Computed values

compound & symmetry & method & net magnetic moment [μB per atom] \\
\hline
CeAuSi & P6$_{3}$mc & DFT (r2SCAN) & 0.33 \\